ordered Sn0.375Si0.625 (space group R3m, No. 160), under biaxial strain of +1% in the (0001) plane
functional: DFT (PBE)
lattice constant a: 4.228 Å
lattice constant c: 40.93 Å
density: 3.905 g/cm³
mean distance to the nearest neighbour: 2.535 Å
shortest distance from Sn to its first shell of neighbours: 2.604 Å
longest distance from Sn to its first shell of neighbours: 2.636 Å

ordered Sn0.3125Ge0.6875 (space group Pm, No. 6), under biaxial strain of +1.6% in the (001) plane
functional: DFT (r2SCAN)
lattice constant a: 7.416 Å
lattice constant b: 4.281 Å
lattice constant c: 13.75 Å
density: 5.295 g/cm³
mean distance to the nearest neighbour: 2.535 Å
shortest distance from Ge to its first shell of neighbours: 2.457 Å

Ba3Sn2 (space group P43212, No. 96), ε_[001] = -0.5%, uniaxial
functional: DFT (r2SCAN)
lattice constant a: 6.676 Å
lattice constant c: 17.97 Å
density: 5.387 g/cm³
mean distance to the nearest neighbour: 3.336 Å
shortest distance from Sn to its first shell of neighbours: 2.973 Å
longest distance from Sn to its first shell of neighbours: 2.973 Å

Pb6W2O10Br3Cl (space group Amm2, No. 38), ε_[001] = +1%, uniaxial
functional: DFT (PBE)
lattice constant a: 11.31 Å
lattice constant b: 5.720 Å
lattice constant c: 13.71 Å
density: 7.657 g/cm³
mean distance to the nearest neighbour: 2.276 Å
shortest distance from W to its first shell of neighbours: 1.734 Å

Fe2Co3Ni3 (space group P-4m2, No. 115)
functional: DFT (PBEsol)
lattice constant a: 3.506 Å
lattice constant c: 6.877 Å
density: 9.124 g/cm³
mean distance to the nearest neighbour: 2.448 Å

SrMgSe2 (space group R-3m)
functional: DFT (PBEsol)
lattice constant a: 4.125 Å
lattice constant c: 20.17 Å
density: 4.524 g/cm³
mean distance to the nearest neighbour: 2.857 Å
shortest distance from Sr to its first shell of neighbours: 3.047 Å
longest distance from Sr to its first shell of neighbours: 3.047 Å

NaAgZnO2 (space group I4mm, No. 107), P = 7.5 GPa
functional: DFT (PBEsol)
lattice constant a: 3.271 Å
lattice constant c: 12.01 Å
density: 5.897 g/cm³
mean distance to the nearest neighbour: 1.959 Å

Pb3HfTi2O9 (space group Cmmm, No. 65), P = 3 GPa
functional: DFT (r2SCAN)
lattice constant a: 5.629 Å
lattice constant b: 16.87 Å
lattice constant c: 4.003 Å
density: 9.086 g/cm³
mean distance to the nearest neighbour: 2.086 Å
shortest distance from O to its first shell of neighbours: 1.900 Å

hexagonal Ge2Sb2Te5 (space group P-3m1)
functional: rev-vdW-DF2
lattice constant a: 4.276 Å
lattice constant c: 17.12 Å
density: 6.291 g/cm³
mean distance to the nearest neighbour: 3.003 Å
observed: a = 4.22, c = 17.17 Å (HCP), density 6.35 g/cm³ (trigonal, single crystal, X-ray density)

KRbSn2O3 (space group R-3m, No. 166), under biaxial strain of +1.6% in the (0001) plane
functional: DFT (LDA)
lattice constant a: 6.043 Å
lattice constant c: 14.21 Å
density: 4.545 g/cm³
mean distance to the nearest neighbour: 2.310 Å
shortest distance from K to its first shell of neighbours: 3.022 Å
longest distance from K to its first shell of neighbours: 3.022 Å

Ge2As2Te5 (space group P-3m1), -1% biaxial strain in the (0001) plane
functional: rev-vdW-DF2
lattice constant a: 4.108 Å
lattice constant c: 16.87 Å
density: 6.287 g/cm³
mean distance to the nearest neighbour: 2.903 Å
shortest distance from Ge to its first shell of neighbours: 2.945 Å
longest distance from Ge to its first shell of neighbours: 2.971 Å
observed: unstrained Ge2As2Te5 (trigonal, P-3m1): a = 4.084, c = 17.01 Å, density 6.3 g/cm³ (X-ray density)

LiAuSb (space group F-43m, No. 216)
functional: DFT (LDA)
lattice constant a: 6.261 Å
density: 8.812 g/cm³
mean distance to the nearest neighbour: 2.711 Å
observed: a = 6.328 Å (ordered ternary Zintl phase, fcc)

Fe3CoNi8 (space group P2/m, No. 10)
functional: DFT (LDA)
lattice constant a: 4.880 Å
lattice constant b: 3.434 Å
lattice constant c: 7.697 Å
density: 9.415 g/cm³
mean distance to the nearest neighbour: 2.424 Å
β of the conventional cell: 107.9 °

ZnAl2SnO6 (space group P-3m1, No. 164), under biaxial strain of -1% in the (0001) plane
functional: PBE+D3(BJ)
lattice constant a: 3.082 Å
lattice constant c: 13.71 Å
density: 4.918 g/cm³
mean distance to the nearest neighbour: 1.891 Å
shortest distance from Zn to its first shell of neighbours: 2.112 Å
longest distance from Zn to its first shell of neighbours: 2.112 Å

YSc5N6 (space group Pmmm), +0.8% biaxial strain in the (001) plane
functional: DFT (r2SCAN)
lattice constant a: 3.258 Å
lattice constant b: 4.627 Å
lattice constant c: 9.687 Å
density: 4.522 g/cm³
mean distance to the nearest neighbour: 2.268 Å
shortest distance from Y to its first shell of neighbours: 2.314 Å

Sc2Ge2Te5 (space group P-3m1, No. 164), under biaxial strain of +1.6% in the (0001) plane
functional: rev-vdW-DF2
lattice constant a: 4.236 Å
lattice constant c: 16.87 Å
density: 5.532 g/cm³
mean distance to the nearest neighbour: 2.932 Å
shortest distance from Sc to its first shell of neighbours: 2.855 Å
longest distance from Sc to its first shell of neighbours: 3.083 Å

GeSiO4 (space group P63)
functional: DFT (PBE)
lattice constant a: 5.130 Å
lattice constant c: 8.950 Å
density: 2.681 g/cm³
mean distance to the nearest neighbour: 1.646 Å
shortest distance from Si to its first shell of neighbours: 1.615 Å
longest distance from Si to its first shell of neighbours: 1.636 Å

GaAl2BN4 (space group P3m1, No. 156)
functional: rev-vdW-DF2
lattice constant a: 3.037 Å
lattice constant c: 14.09 Å
density: 2.812 g/cm³
mean distance to the nearest neighbour: 1.753 Å

ZrWN2 (space group P-6, No. 174)
functional: DFT (r2SCAN)
lattice constant a: 5.273 Å
lattice constant c: 5.863 Å
density: 10.69 g/cm³
mean distance to the nearest neighbour: 2.101 Å
shortest distance from Zr to its first shell of neighbours: 2.130 Å
longest distance from Zr to its first shell of neighbours: 2.256 Å

GeSi2O6 (space group C222), -1% uniaxial strain along [001]
functional: DFT (r2SCAN)
lattice constant a: 5.139 Å
lattice constant b: 9.071 Å
lattice constant c: 5.601 Å
density: 2.859 g/cm³
mean distance to the nearest neighbour: 1.622 Å
shortest distance from Ge to its first shell of neighbours: 1.726 Å

MnS (space group Cmc21), +0.75% uniaxial strain along [100]
functional: DFT (PBEsol)
lattice constant a: 3.848 Å
lattice constant b: 6.384 Å
lattice constant c: 6.326 Å
density: 3.718 g/cm³
mean distance to the nearest neighbour: 2.318 Å
shortest distance from S to its first shell of neighbours: 2.318 Å
observed: unstrained MnS (α, Fm-3m): density 3.99 g/cm³ (pycnometry)

ordered CdTe0.75Se0.25 (space group P-43m, No. 215), under biaxial strain of -3% in the (111) plane
functional: DFT (LDA)
lattice constant a: 6.257 Å
density: 6.193 g/cm³
mean distance to the nearest neighbour: 2.659 Å
shortest distance from Se to its first shell of neighbours: 2.612 Å
longest distance from Se to its first shell of neighbours: 2.613 Å
strain normal to the (111) plane: 2.707 %

Zn3InGaO6 (space group R3m)
functional: DFT (PBE)
lattice constant a: 3.339 Å
lattice constant c: 42.05 Å
density: 5.849 g/cm³
mean distance to the nearest neighbour: 2.003 Å

TaWMoP3 (space group P3m1, No. 156)
functional: DFT (PBEsol)
lattice constant a: 3.231 Å
lattice constant c: 9.697 Å
density: 10.49 g/cm³
mean distance to the nearest neighbour: 2.457 Å

ScBi (space group Fm-3m, No. 225), P = 16 GPa
functional: DFT (PBEsol)
lattice constant a: 5.608 Å
density: 9.563 g/cm³
mean distance to the nearest neighbour: 2.804 Å
mean distance from the Bi site to its 6 nearest neighbours: 2.804 Å

TaNbO5 (space group Pmn21, No. 31), ε_[001] = +1%, uniaxial
functional: DFT (PBE)
lattice constant a: 3.840 Å
lattice constant b: 3.943 Å
lattice constant c: 13.20 Å
density: 5.883 g/cm³
mean distance to the nearest neighbour: 1.888 Å
shortest distance from O to its first shell of neighbours: 1.798 Å

Hf2Ni2Al (space group P4/mbm), -0.8% biaxial strain in the (001) plane
functional: DFT (PBE)
lattice constant a: 6.928 Å
lattice constant c: 3.334 Å
density: 10.40 g/cm³
mean distance to the nearest neighbour: 2.583 Å
shortest distance from Hf to its first shell of neighbours: 2.585 Å
longest distance from Hf to its first shell of neighbours: 2.672 Å

NbWS3Te (space group P3m1), -2% biaxial strain in the (0001) plane
functional: PBE+D3(BJ)
lattice constant a: 3.164 Å
lattice constant c: 12.89 Å
density: 7.439 g/cm³
mean distance to the nearest neighbour: 2.495 Å
shortest distance from Te to its first shell of neighbours: 2.889 Å
longest distance from Te to its first shell of neighbours: 2.889 Å

Li2Be2CTe (space group P4mm)
functional: PBE+D3(BJ)
lattice constant a: 3.352 Å
lattice constant c: 6.554 Å
density: 3.867 g/cm³
mean distance to the nearest neighbour: 2.113 Å

CoCu3 (space group Cmmm, No. 65), under biaxial strain of +1.5% in the (001) plane
functional: DFT (PBEsol)
lattice constant a: 5.117 Å
lattice constant b: 7.292 Å
lattice constant c: 2.422 Å
density: 9.170 g/cm³
mean distance to the nearest neighbour: 2.422 Å
shortest distance from Cu to its first shell of neighbours: 2.422 Å

InAl2Sb3 (space group P3m1, No. 156)
functional: rVV10
lattice constant a: 3.331 Å
lattice constant c: 16.03 Å
density: 5.760 g/cm³
mean distance to the nearest neighbour: 3.061 Å

CoPt2Ni3 (space group Cm), +2.4% biaxial strain in the (100) plane
functional: DFT (PBEsol)
lattice constant a: 10.76 Å
lattice constant b: 2.698 Å
lattice constant c: 5.265 Å
density: 13.96 g/cm³
mean distance to the nearest neighbour: 2.518 Å
shortest distance from Pt to its first shell of neighbours: 2.518 Å